Simulation summary

Formula, Case, Functional, Mean electron mass [m_e]
HfSe2, free-standing 2D crystal, LAK, 0.40